Computed values

HISS run on a Si vacancy near the interface of SiO2 on relaxed Si0.25Ge0.75(001), 2.4 Å into the Si0.25Ge0.75 from interface 1, at a site bonded to 2 Ge + 2 Si (remark: one site in one model; includes a wider rearrangement of the stack; not converged with the cell's size; the same calculation in HSE06 missed its lab check) finished: defect effective U parameter centered on charge state -1 = 0.46 eV
optB86b-vdW on r²SCAN geometries run on Ti (P63/mmc), dissolved Cd (remark: the same calculation in r2SCAN missed its lab check on differences between solutes; this route is in doubt) finished: equilibrium E_a for diffusion via vacancies, from the ground-state site = 2.62 eV
PBEsol on HSE06 geometries run on gallium nitride (GaN), arsenic substitutional on nitrogen adjacent to a scandium substitutional on gallium (As_N–Sc_Ga), charge +2, spin 1, about Cs symmetry, nucleus: Ga with 3 N at 1.89 to 1.91 Å and 1 As at 2.41 Å, 2.41 Å from the atom with the most spin, mean of 2 alike finished: ⁶⁹Ga nuclear quadrupole coupling eQV_zz/h = 43.9 MHz, net unpaired spin inside the atomic Voronoi polyhedron = 0.058 electrons
HSE06 run on beta-Ga2O3, nitrogen substitutional on oxygen adjacent to a lithium interstitial (N_O–Li_i), charge +1, spin 1/2, on the O site with 3 Ga at a mean 1.87 Å, about C1 symmetry, nucleus: N with 3 Ga at 1.89 to 1.95 Å, part of the defect and with the most spin finished: atomic p spin population ρ_p (PAW sphere) = 0.582 electrons
HSE06 on r²SCAN geometries run on amorphous Ga-Zn-O with Ga:Zn = 1:2, Ga atom (bonded to 4 O; 2.93 Å from the defect) at an O vacancy (charge +2; the missing O was bonded to 2 Ga and 1 Zn; nearest metals Zn at 2.8 Å, Ga at 2.9 Å, Ga at 3.0 Å, Zn at 3.0 Å and Ga at 3.3 Å) (remark: such values missed their lab check; a learned potential made the glass; includes a lasting rearrangement of the glass) finished: ⁷¹Ga C_Q = 25.9 MHz
r²SCAN+rVV10//rev-vdW-DF2 run on adsorbed CHNH2 → adsorbed CNH2 + adsorbed H on θ-CuAl2(101) with Al/Cu termination (remark: the same calculation in rev-vdW-DF2 missed its lab check) finished: activation energy (E_a) relative to the adsorbed reactant state = 1.33 eV
transition-state theory on rev-vdW-DF2//r²SCAN+rVV10 run on α-cristobalite SiO2(101) with a single-silanol surface concentration of 4.9 × 10¹⁴ cm⁻², reaction O-B(OiPr)2* + H2O → O-B(OH)(OiPr)* + iPrOH (co-reactant's ligand exchange; following O-H* + B(OiPr)3 → O-B(OiPr)2* + iPrOH; the grafted B is bonded to one O of the surface), A_cell = 1.63 nm² (remark: r2SCAN+rVV10 missed its lab check on barriers; the products lie above the transition state) finished: log10 of the reaction rate per free site (s⁻¹) from the gas phase at 1 Torr and 100 °C = -0.1, log10 of the reaction rate per free site (s⁻¹) from the gas phase at 1 Torr and 200 °C = 0.0, log10 of the reaction rate per free site (s⁻¹) from the gas phase at 1 Torr and 300 °C = 0.0, log10 of the reaction rate per free site (s⁻¹) from the gas phase at 1 Torr and 400 °C = 0.1, log10 of the first-order rate constant in s⁻¹ for barrier crossing from the adsorbed state at 100 °C = 4.1, log10 of the first-order rate constant in s⁻¹ for barrier crossing from the adsorbed state at 200 °C = 5.6
HSE06 on r²SCAN geometries run on cadmium telluride (CdTe) (F-43m, #216), interstitial silver at the 30° Shockley partial with an tellurium core, Burgers vector 1/6⟨112⟩, line direction ⟨110⟩, glide plane (111), lowest-energy core found, one defect per 18.5 Å of line (remark: the same calculation in r2SCAN missed its lab check in Si; includes the potential of a charged line, which depends on the cell) finished: binding energy to the dislocation in charge state +1 (positive = attractive) = 1.16 eV
PBEsol run on a 3-atom In cluster on bare β-Mo2N(001), lowest heaped or upright form finished: d_min(In-In) in the cluster = 2.85 Å, nearest-neighbor distance to a surface Mo atom = 2.83 Å, Q_Bader of the cluster = -0.08 e, cluster-projected net spin moment, Hirshfeld scheme = 0.0 Bohr magnetons, E_adh (vs. isolated cluster at its as-adsorbed geometry, positive if bound) = 5.80 eV
HSE06 run on bixbyite In2O3 (Ia-3, #206), gallium substitutional on indium adjacent to a molybdenum substitutional on indium (Ga_In–Mo_In), most stable configuration of each charge state (remark: the supercell may bias an open shell's anisotropy; not checked against measurements) finished: lowest principal value of the defect elastic dipole, q = +2, Fermi energy at the valence-band maximum (expansion positive) = -12.9 eV, P_2 (principal elastic dipole components ordered P_1 ≤ P_2 ≤ P_3, positive = expansive), q = +2, E_F = E_VBM = -11.7 eV, largest eigenvalue of the defect force-dipole tensor at charge +2, with the Fermi level at the valence band edge (positive when the defect expands the lattice) = -8.7 eV
r²SCAN+rVV10 run on cluster of 3 Mg atoms on Si(111) with each top Si atom bonded to one CH3, most favorable adsorption geometry found, cluster unreacted with the surface (remark: this method missed its lab check) finished: energy released per atom when isolated adatoms aggregate into the cluster (positive if exothermic) = 0.22 eV, detachment energy of one atom to an isolated adatom = 0.52 eV, E_f/atom, referenced to the bulk metal = 1.48 eV, E_bind per atom, free-atom reference (positive = stable) = 0.34 eV
r2SCAN run on hafnium oxide (HfO2), struck Hf lattice atom, monoclinic (baddeleyite), β = 99° with a < b < c, 7-coordinated by O, N = 192, T = 0 K, recoil direction d = [-0.6 -0.44 1], 25° from the direction to a bonded neighbour, 0.9 Å miss distance from the O atom 2.0 Å ahead, one trajectory, recoil energy 17.2 eV (remark: not checked against measurements; may be off, as a trajectory didn't conserve energy well) finished: trajectory's peak potential energy above that of the defect-free crystal = 11.82 eV
r2SCAN run on RuSi (Pm-3m), Al migration by the vacancy mechanism, on Si's site, paired with a vacancy of Si finished: Bader charge of Al in the lowest-energy configuration = 2.24 e, Al magnetic moment in the lowest-energy configuration = 0 Bohr magnetons, ground-state relaxation volume = -5.4 Å³, d_min(Al-Ru) in the lowest-energy configuration = 2.54 Å, d_min(Al-Si) in the lowest-energy configuration = 2.87 Å
HSE06 ΔSCF on r²SCAN geometries run on zinc-blende ZnS (F-43m), vacancy of Zn, charge -2, atom: Zn with 4 S at 2.26 to 2.37 Å, 3.7 Å from the defect (remark: such values missed their lab check, which had only other elements) finished: Zn 2p core-level shift relative to the perfect crystal = -0.94 eV
RPBE ΔSCF on r²SCAN+rVV10 geometries run on bare Ta(110), Al atom (in C5H12AlO; bonded to O and 2 C, and to 2 Ta of the surface) of reacted AlMe2(OiPr) (split into C5H12AlO (on Ta) and H (on Ta)), coverage 0.81 per nm² (remark: not checked against measurements; other products may be lower) finished: core-level Al 2p3/2 binding-energy shift (relative to Al bonded to O and 2 C in gaseous AlMe2(OiPr), after adding the adsorbate-free surface's work function) = -1.78 eV
HSE06 run on ordered Mg0.125Zn0.875Se (F-43m, #216), silver substitutional on zinc (Ag_Zn), ordered alloy, Wyckoff position 4b, coordinated by 4 Se at an average distance of 2.47 Å (remark: a further charge may be stable) finished: most positive thermodynamically stable charge state = 0.00 e, q_min (lowest stable charge state) = -1 e
r2SCAN run on Si diffusion along the Σ5(210)[001] symmetric tilt GB in bcc W (remark: this method missed its lab check) finished: E(substitutional Si) − E(most stable Si state there) = 0.00 eV, E(Si interstitial or interstitialcy) − E(most stable Si state there) = 2.03 eV
r²SCAN ΔSCF on r²SCAN+rVV10 geometries run on bare AlN(10-10), C atom (in C4H10Al; bonded to 2 H, C and Al, and to Al of the surface) of reacted AlEt3 (split into C4H10Al (on Al and N) and C2H5 (on Al)), coverage 1.08 per nm² (remark: its lab check passed, but had no case like this; other products may be lower) finished: BE(C 1s) relative to E_vac of the surface prior to adsorption (single-line experimental calibration) = 289.18 eV
HSE06 run on monoclinic ZrO2 (P21/c), La on Zr's site next to interstitial H, charge +1, spin 1/2, about C1 symmetry, nucleus: Zr with 7 O at 2.03 to 2.32 Å, 3.95 Å from the atom with the most spin (remark: a lower, rearranged state exists; the isotropic part is numerically unsure by about 3 MHz; the isotropic part lacks core polarization) finished: ⁹¹Zr hyperfine interaction tensor eigenvalue closest to zero = -3.47 MHz, zirconium-91 principal hyperfine coupling (intermediate in magnitude) = -3.56 MHz, A(⁹¹Zr) principal value (largest in magnitude) = -15.5 MHz
LDA run on BaZrO3 perovskite with 1 Ba on Zr sites and 1 oxygen vacancy per 8 f.u., 0 K clamped monodomain response, lowest-energy atomic arrangement found, zero-stress geometry in P1, axes a_pc ≤ b_pc ≤ c_pc (remark: not checked against measurements; the cell is polar, so this may be a frozen ferroelectric's response) finished: c-axis relative permittivity between −1 and +1 MV/cm = 42.9, P(1 MV/cm) − P(0) along c in the stiffer sense = 3.51 μC cm⁻², energy storage density at 1 MV/cm in the stiffer direction along the c axis = 1.75 J/cm³, induced polarization at 1 MV/cm in the softer direction along the c axis = 3.92 μC cm⁻², volumetric energy density stored on charging to 1 MV/cm along c with the softer bias polarity = 2.03 J/cm³
r2SCAN run on BN in the cubic F-43m structure with 1.56% of the B atoms replaced by C (1.3×10²¹ cm⁻³), neutral impurities periodically arranged on sites of 3m symmetry, undoped crystal's r2SCAN cell dimensions, no spin-orbit interaction (remark: not checked against measurements) finished: energy shift of the top of the valence band on doping, with the cores of the host atoms lined up = 0.051 eV, retained spectral weight at the valence band maximum (VBM) = 85 %, C character of the VBM = 0.6 %, exchange splitting of the valence band maximum (minority minus majority spin) = 0.037 eV, ΔE_C on doping (host-core aligned) = 0.004 eV, spectral weight retained by the conduction band edge = 93 %
r2SCAN run on Rh (Fm-3m), cleavage through a sheet of Pt on Rh sites in the (111) plane, 4.0 Pt per nm² or 1 per 4 primitive cells of the plane, neutral cell, cut between atomic planes 2.19 Å apart, with Pt on the relaxed surface after cleaving (remark: r2SCAN probably overstates the clean faces' magnetism) finished: work function Φ (of the face with Pt) = 5.2 eV
HSE06 run on c-BN, magnesium substitutional on boron (Mg_B), charge 0, spin 1/2, about C3v symmetry, nucleus: Mg with 4 N at 1.82 to 1.87 Å, part of the defect, 1.87 Å from the atom with the most spin (remark: the isotropic part lacks core polarization) finished: isotropic part of the ²⁵Mg hyperfine tensor = 9.72 MHz, ²⁵Mg axial hyperfine parameter b (A∥ = a + 2b) = -3.62 MHz
HSE06 on r²SCAN geometries run on amorphous InGaZnO_x (In/Ga/Zn molar ratio 3/2/1), H atom (of a hydroxyl; nearest O at 0.979 and 1.95 Å; its O has Ga at 1.82 Å (which has 4 O), In at 2.20 Å (4 O)) at interstitial H (charge -1; as a hydroxyl; nearest metals Ga at 2.4 Å, In at 2.8 Å, In at 3.0 Å, In at 3.2 Å and Ga at 3.2 Å) (remark: such values missed their lab check, which had only other elements; a learned potential made the glass; it may ionize in a larger cell; metals trap two of the electrons, and in HSE06 such forms are almost never as stable as charge +1; includes a lasting rearrangement of the glass) finished: ²H quadrupole coupling C_Q (eQV_zz/h) = 0.254 MHz, EFG asymmetry parameter η = 0.06